Calculated properties

At the PBEsol ΔSCF on r2SCAN geometries level, the As$_{\mathrm{B}}$–Be$_{\mathrm{B}}$ complex in cubic BAs (charge +1, atom: As with 4 As at 2.34 to 2.36 Å, part of the defect) (remark: such values missed their lab check; one k-point can split like atoms by about 0.3 eV) shows an E$_B$(As 3d) − E$_B$(As 3d, perfect crystal) of 1.19 eV.
According to HSE06 ΔSCF on r2SCAN+rVV10 geometries, a C atom (in C4H13N2O3Si; bonded to 2 H, N and O) of the adsorbed product of the step O-SiH(NMe2)2* + O3 → O-SiH(NMe2)(NMeCH2-OOOH)* (earlier: SiH(NMe2)3 binds at O-H and loses NMe2 as HNMe2) on (101)-oriented α-cristobalite SiO$_2$ with a single-silanol surface concentration of 4.9 × 10¹⁴ cm⁻² (at a coverage of 0.61/nm²) (remark: its lab check passed, but had no case like this; the product may have lower forms) has an E$_B$(C 1s) (adsorbate-free surface E$_{vac}$ = 0, calibrated to one experimental line) of 293.08 eV.
According to r2SCAN, ruthenium diffusion via vacancies in titanium silicide TiSi (Pnma) (replacing titanium, paired with a titanium vacancy, with b < c < a) (remark: not checked against measurements; activation energies built on it missed their lab check) has a migration barrier E$_m$ (∥ [010]) of 3.30 eV, an upper limit on the migration energy for diffusion in all three dimensions of 3.76 eV and an energy of the highest solute–vacancy exchange transition state above the lowest-energy solute–vacancy pair of 2.73 eV.
According to r2SCAN+rVV10 + harmonic transition-state theory on rescaled rev-vdW-DF2 geometries and vibrations, H diffusion into the Mo(111) surface (1.9 H/nm², most stable surface site → most stable subsurface site within the top 2.15 Å, no tunneling correction) (remark: the same calculation in rev-vdW-DF2 missed its lab check; run without spin, though it may be magnetic) has a log₁₀ k (T = 200 °C, k in s⁻¹) of -4.2, a log₁₀ k (T = 300 °C, k in s⁻¹) of -1.2 and a log₁₀ k (T = 400 °C, k in s⁻¹) of 0.9.
At the HSE06 level, Hg on Ga's site in wurtzite GaN (P63mc) (charge 0, spin 1/2, about Cs symmetry) shows a net spin magnetization summed over all Ga sites of -0.01 electrons, a net spin magnetization summed over all Hg sites of 0.08 electrons and a net spin magnetization summed over all N sites of 0.94 electrons.
At the TASK on r2SCAN+rVV10 geometries level, a shorted capacitor of polar (Pca21) Hf0.5Zr0.5O2 (001) between O-ended RuO2(100) electrodes (8 cation planes thick, ordered alloy, rutile RuO2 strained to fit the film, abrupt single-domain model, polarization counted from cubic fluorite, with 1/2 O removed and 1/2 F added for each outermost cation at its top interface) (remark: not checked against measurements; an electrode reconstructed; sensitive to spin; such voltages were far off in lab checks, mostly with the wrong sign) shows a top-minus-bottom electron barrier asymmetry at D = 0, expressed as a voltage of -0.20 V.
At the PBE0-D3(BJ)//ωB97X-D3(BJ) level, the gas-phase formation of NbHCl$_4$ and GeH$_3$Cl from NbCl$_5$ and GeH$_4$ via ligand exchange (remark: not checked against measurements) shows an enthalpy change from reactants to products at 298 K of 36.8 kJ mol⁻¹.
According to rev-vdW-DF2, the reaction CH3CCHCCH2* → CH2CCHCCH2* + H* on Al-terminated RuAl(100) precovered with 7.4 Al per nm² (1.07 nm² cell) has a C-H bond length in the transition state (breaking bond) of 1.62 Å, a transition-state imaginary-mode wavenumber with immobile slab atoms, sign dropped of 953 1/cm, a net Bader charge of the adsorbate at the transition state of -4.29 e and a ZPE correction to the forward barrier of -0.19 eV.
According to RPBE//r2SCAN+rVV10, the reaction H(surface) + HF(g) → F(surface) + H2(g) on diamond(100)-(2×1), with one H on each dimer atom, after replacing 1.0 H per nm² by F (1.01 nm^2 surface supercell) (remark: r2SCAN+rVV10 missed its lab check on metals) has a ΔE$_r$ averaged over coverage from 0 to this value of 0.82 eV.
According to rev-vdW-DF2//r2SCAN+rVV10, the reaction Hf(Me2amd)2* + 2 F* → Hf vacancy + HfF2(Me2amd)2(g) (Me2amd = N,N'-dimethylacetamidinate) at a top Hf atom (originally bonded to 6 F) on amorphous HfF4 (1.39 nm² cell) (remark: not checked against measurements; a state may be metastable; one site of one small amorphous model) has a desorption energy of the volatile etch product of 2.59 eV.
At the HSE06 (relaxed in HSE06) level, low-density amorphous InGaZnO$_4$ (mass density 5.24 g/cm³) containing an O_i defect (at a site where it rests at charge 0 as a peroxide ion, with O bonded to Ga at 1.93 Å, Zn at 2.25 Å, In at 2.48 Å, and O bonded to Zn at 2.11 Å, In at 2.15 Å, Zn at 2.38 Å, Fermi level at the conduction band minimum, against ½O2) (remark: a learned potential made the glass; not checked against measurements, and a related check on crystals missed; one site in one model; includes a lasting rearrangement of the glass) shows an E$_{form}$, charge state -2 of -1.88 eV.
At the r2SCAN+rVV10 level, a loss peak (mostly the antisymmetric C-H stretch of CH3 bonded to C) in the infrared difference spectrum (after less before, reacting groups only, field normal to the surface, 20 cm-1 line width) of the step ZnEt* → Zn* + Et* (earlier: ZnEt2 dissociates at its bond to Et) on bare ruthenium (0001) substrate (supercell cross-section 1.0 nm²) (remark: such values missed their lab check in r2SCAN+rVV10; the product may have lower forms) shows a harmonic wavenumber of 3040 1/cm.
At the r2SCAN+rVV10 level, the etch step *PdF + *F → PdF2(g) (the Pd is an adatom, and takes F from the terrace) on Pd(111) with 3.8 F/nm² on the terrace (1.05 nm^2 surface supercell) (remark: r2SCAN+rVV10's magnetism here may be an artefact; the saddle may be that of another motion) shows a q$_{TS}$(F) of the reacting atom (Bader) of -0.65 e.
At the r2SCAN level, Sr on Zr's site next to interstitial H in monoclinic ZrO2 (P21/c) (in its lowest form at each charge) (remark: the pair may not be bound; not checked against measurements) shows an E(−/3−) - E$_{VBM}$ of 3.54 eV, a pressure dependence of the (-1/-3) level above E$_V$, d(E$_T$ − E$_V$)/dP of 2 meV/GPa and a linear pressure coefficient of E$_{CBM}$ − ε(-1/-3) of -1 meV/GPa.
According to HSE06-D3(BJ)//r2SCAN+rVV10, the etch step PF3(g) → F (on 1 Al) + PF2 (on 2 Al and 1 O) (PF3 breaking its P-F bond) on bare α-Al2O3(1-102) (1.22 nm² cell) (remark: not checked against measurements) has an E$_{rxn}$ (product minus isolated reactants) of -2.05 eV.
At the r2SCAN+rVV10//rev-vdW-DF2 level, SiH$_3$Cl adsorbed on Ni/Si-terminated NiSi(111) precovered with 1.9 dmap per nm² (1.54 nm² cell, dmap: 1-dimethylamino-2-propoxide) (remark: the same calculation in rev-vdW-DF2 missed its lab check on clean surfaces; the layer has a lower arrangement that the search missed; the clean surface's cell may differ in width; it binds differently on the clean surface) shows an adsorption energy difference from the bare surface (positive if weaker) of -0.48 eV.
At the ωB97X-D3(BJ) level, the gas-phase oxidative addition MoCp2 + GeH4 → MoH(GeH3)Cp2 shows a Mo Hirshfeld charge (first reactant) of 0.36 e, a separation between the Ge and H atoms of the second reactant's reacting bond of 1.53 Å, a Mayer bond order in reactant 2 of the Ge–H bond involved in the reaction of 0.96 and a Hirshfeld partial charge on the Ge atom of the second reactant of 0.24 e.
According to PBEsol, the band of the rock of SiH2 bonded to Cl and Ge (one mode per cell) at the reacting site after the step SiH2Cl2(g) → SiH2Cl* + Cl* (at two bonded surface atoms (bare Si and bare Ge)) on otherwise H-covered Si(110) (1.3 nm² cell) (remark: the product may have lower forms) has a harmonic wavenumber of 443 1/cm.
According to r2SCAN+rVV10, the reaction Ti-O + H2 → Ti-H + H-O of one molecule with one Ti-O bond in amorphous SrTiO3 (at one 1.74 Å bond picked as typical, with the attacked Ti bonded to 5 O, and the leaving O to 1 Ti and 3 Sr at angles of 111°, 127° and 142° to the bond) (remark: barely checked against measurements; a learned potential made the glass; other bonds change too; probably about 0.2 eV too low, to judge by coupled cluster on molecules; the search is unsure in glasses with a metal; reducing the cations instead may be far more favourable; includes the molecule's move from another atom, where it may react more easily; the attacked bond doesn't fully break) has an E$_{TS}$ − E(lowest state of the molecule beside the bond) of 1.07 eV.
According to ωB97M-V/C-PCM//B3LYP-D4, hydrolysis of the Si–N bond in the silicon nitride cluster model SiF$_3$-NHSiH$_3$ by water in aqueous solution (no additional explicit waters, 1 M etchant, associative alternative to the lowest path found) (remark: this method missed its lab check; ωB97M-V's Si-N barriers are far below those from measured etch rates) has a Gibbs energy of activation at 25 °C taken as the largest increase from the reactants or any preceding minimum of 104.1 kJ mol⁻¹.
At the harmonic transition-state theory on rev-vdW-DF2 level, the dissociation of adsorbed Ni(CO)$_4$ into adsorbed Ni(CO)$_3$ and CO on the Al/Ni-terminated NiAl(110) surface bearing 5.3 CH$_3$ per nm² (cell cross-section 0.94 nm^2) (remark: this method missed its lab check on clean surfaces' barriers; may be too fast, as any rise to the separated fragments isn't counted) shows a log₁₀ of the forward rate constant k$_f$ (s⁻¹) at 200 °C of 10.4, a log₁₀ of the forward rate constant k$_f$ (s⁻¹) at 300 °C of 10.7 and a log₁₀ of the forward rate constant k$_f$ (s⁻¹) at 400 °C of 11.0.
According to PBE0-D3(BJ)/SMD//B3LYP-D4 with no outer waters, the aqueous conversion of [TaO(C6H8N3O2)(OH)2] (distorted octahedral, singlet, ligand bound by 1 amine N, 1 carboxyl O and 1 ring N, protonated at ring N) to [TaO(C6H9N3O2)(OH)3] (octahedral, singlet, ligand bound by 1 amine N and 1 carboxyl O, protonated at ring N ×2) (balanced by liquid water; ligand, in any protonation state: L-histidinate) (remark: not checked against measurements) has a standard Gibbs energy change at 25 °C of 26.8 kJ mol⁻¹.
According to PBEsol on r2SCAN geometries, H on O's site (1.6 Å into the monoclinic HfO2(001) from the electrode's outer plane; nearest its centre are H at 0.0 Å, Ti at 1.8 Å and Hf at 2.0 Å) in a stack of Ti$_3$AlC(001)/m-HfO$_2$(001)/Ti$_3$AlC(001) stack (remark: atoms' shifts narrowly missed their lab check; one small model of the interface; the stack's own moments are left out) has a defect-induced initial-state ΔE$_B$(O 1s) for one atom at a distance of 2.8 Å from the defect center of -0.06 eV, a defect-induced initial-state ΔE$_B$(Al 2p) for one atom at a distance of 3.2 Å from the defect center of 0.02 eV, a defect-induced initial-state ΔE$_B$(Ti 2p) for one atom at a distance of 3.4 Å from the defect center of -0.02 eV, a defect-induced initial-state ΔE$_B$(Al 2p) for one atom at a distance of 3.6 Å from the defect center of 0.02 eV, a defect-induced initial-state ΔE$_B$(O 1s) for one atom at a distance of 3.6 Å from the defect center of 0.11 eV and an initial-state ΔBE(O 1s) due to the defect (single atom, lower ΔBE of 2 site types 3.7 Å from defect center) of -0.26 eV.
According to ωB97M-V/SMD//B3LYP-D4, transition state 1 of aqueous acid hydrolysis by H$_3$O⁺ cleaving the Ge-O bond of Ge(OH)$_3$-OGe(OH)$_3$, modelling GeO$_2$ (4 further explicit waters, etchant at 1 mol/L, associative path; at this point: Ge-O forms) has a Wiberg bond order between the central Ge and the leaving O of 0.73, a charge of the central Ge in Knizia's intrinsic atomic orbital scheme of 1.76 e, an IAO-derived partial atomic charge on the O being displaced of -0.93 e and a Wiberg bond index (WBI) for the incipient Ge–O bond of 0.17.